crystal, symmetry, theory, result
Cl4NaOOs, C2/m, r²SCAN+rVV10, valence band DOS mass 4.7 m₀; valence band effective density of states Nv at room temperature 2.6e+20 cm⁻³; energy separation to the next valence band of the same spin 0.02 eV
ClSTm, Pmmn, r²SCAN+rVV10, valence band DOS mass 3.2 m₀; valence band effective density of states Nv at room temperature 1.5e+20 cm⁻³; splitting of the top two valence bands 0.00 eV
I4LiY, C2/m, r²SCAN+rVV10, valence band DOS mass 3.1 m₀; valence band effective density of states Nv at room temperature 1.4e+20 cm⁻³; splitting of the top two valence bands 0.03 eV
BaCl8Ga2Hf, P2/m, r²SCAN+rVV10, valence band DOS mass 1.4 m₀; valence band effective density of states Nv at room temperature 4.2e+19 cm⁻³; splitting of the top two valence bands 0.48 eV
BrCuN, P21/c, r²SCAN+rVV10, valence band DOS mass 4.1 m₀; valence band effective density of states Nv at room temperature 2.1e+20 cm⁻³; splitting of the top two valence bands 0.17 eV
Br2PuS2, C2/m, r²SCAN+rVV10, valence band DOS mass 9.3 m₀; valence band effective density of states Nv at room temperature 7.2e+20 cm⁻³; energy separation to the next valence band of the same spin 0.02 eV
La2Bi7O14, P1, r²SCAN+rVV10, valence band DOS mass 4.9 m₀; valence band effective density of states Nv at room temperature 2.7e+20 cm⁻³; energy separation to the next valence band of the same spin 0.25 eV
F2OPt, Pca21, r²SCAN+rVV10, valence band DOS mass 11 m₀; valence band effective density of states Nv at room temperature 9.7e+20 cm⁻³; splitting of the top two valence bands 0.04 eV
YGaS3, Ama2, r²SCAN+rVV10, valence band DOS mass 2.1 m₀; valence band effective density of states Nv at room temperature 7.4e+19 cm⁻³; splitting of the top two valence bands 0.10 eV
BeCl4Ge, Cmcm, r²SCAN+rVV10, valence band DOS mass 8.3 m₀; valence band effective density of states Nv at room temperature 6e+20 cm⁻³; splitting of the top two valence bands 0.00 eV
CdCl8La2, C2/m, r²SCAN+rVV10, valence band DOS mass 9.9 m₀; valence band effective density of states Nv at room temperature 7.8e+20 cm⁻³; splitting of the top two valence bands 0.15 eV
C12H10Cl2CsN2O4, P-1, r²SCAN+rVV10, valence band DOS mass 5.8 m₀; valence band effective density of states Nv at room temperature 3.5e+20 cm⁻³; splitting of the top two valence bands 0.90 eV
ISTm, Pmmn, r²SCAN+rVV10, valence band DOS mass 1.3 m₀; valence band effective density of states Nv at room temperature 3.7e+19 cm⁻³; splitting of the top two valence bands 0.00 eV
BClS, Pnma, r²SCAN+rVV10, valence band DOS mass 3.0 m₀; valence band effective density of states Nv at room temperature 1.3e+20 cm⁻³; splitting of the top two valence bands 0.00 eV
ScPSe2S2, P-1, r²SCAN+rVV10, valence band DOS mass 4.4 m₀; valence band effective density of states Nv at room temperature 2.3e+20 cm⁻³; splitting of the top two valence bands 0.00 eV
C6H20I4N2O2Pb, P21/c, r²SCAN+rVV10, valence band DOS mass 0.48 m₀; valence band effective density of states Nv at room temperature 8.4e+18 cm⁻³; splitting of the top two valence bands 0.30 eV
AgAmBr6, C2/m, r²SCAN+rVV10, valence band DOS mass 5.3 m₀; valence band effective density of states Nv at room temperature 3.1e+20 cm⁻³; energy separation to the next valence band of the same spin 0.00 eV
C6H18I6N2Pb, P21/c, r²SCAN+rVV10, valence band DOS mass 0.80 m₀; valence band effective density of states Nv at room temperature 1.8e+19 cm⁻³; splitting of the top two valence bands 0.33 eV
AgBr5FeLi, C2/c, r²SCAN+U+rVV10, valence band DOS mass 5.6 m₀; valence band effective density of states Nv at room temperature 3.3e+20 cm⁻³; energy separation to the next valence band of the same spin 0.00 eV
Br2ClIn, C2, r²SCAN+rVV10, valence band DOS mass 2.4 m₀; valence band effective density of states Nv at room temperature 9.4e+19 cm⁻³; splitting of the top two valence bands 0.05 eV
Fe2Se3V, P21/m, r²SCAN+rVV10, valence band DOS mass 1.2 m₀; valence band effective density of states Nv at room temperature 3.2e+19 cm⁻³; energy separation to the next valence band of the same spin 0.13 eV
CCa2I2N2, C2/m, r²SCAN+rVV10, valence band DOS mass 3.4 m₀; valence band effective density of states Nv at room temperature 1.6e+20 cm⁻³; splitting of the top two valence bands 0.05 eV
BiCdFO2, P21/m, r²SCAN+rVV10, valence band DOS mass 1.9 m₀; valence band effective density of states Nv at room temperature 6.8e+19 cm⁻³; splitting of the top two valence bands 0.00 eV
C8H6AgN3, P21/c, r²SCAN+rVV10, valence band DOS mass 2.1 m₀; valence band effective density of states Nv at room temperature 7.7e+19 cm⁻³; splitting of the top two valence bands 0.00 eV
NaH4I, Immm, r²SCAN+rVV10, valence band DOS mass 5.4 m₀; valence band effective density of states Nv at room temperature 3.1e+20 cm⁻³; splitting of the top two valence bands 0.31 eV
I6LaPr, Amm2, r²SCAN+rVV10, valence band DOS mass 1.1 m₀; valence band effective density of states Nv at room temperature 2.9e+19 cm⁻³; splitting of the top two valence bands 0.30 eV
LuSeAt, Pmmn, r²SCAN+rVV10, valence band DOS mass 0.61 m₀; valence band effective density of states Nv at room temperature 1.2e+19 cm⁻³; splitting of the top two valence bands 0.16 eV
LiBrO3, P21, r²SCAN+rVV10, valence band DOS mass 5.1 m₀; valence band effective density of states Nv at room temperature 2.9e+20 cm⁻³; splitting of the top two valence bands 0.15 eV
C12H30O24Sm2, P-1, r²SCAN+rVV10, valence band DOS mass 9.2 m₀; valence band effective density of states Nv at room temperature 7e+20 cm⁻³; splitting of the top two valence bands 0.17 eV
Cd(BF4)I, C2/m, r²SCAN+rVV10, valence band DOS mass 3.6 m₀; valence band effective density of states Nv at room temperature 1.7e+20 cm⁻³; splitting of the top two valence bands 0.44 eV
HfSe4Te, P2/m, r²SCAN+rVV10, valence band DOS mass 0.57 m₀; valence band effective density of states Nv at room temperature 1.1e+19 cm⁻³; splitting of the top two valence bands 0.46 eV
Cl6GaRh, C2, r²SCAN+rVV10, valence band DOS mass 4.3 m₀; valence band effective density of states Nv at room temperature 2.2e+20 cm⁻³; splitting of the top two valence bands 0.12 eV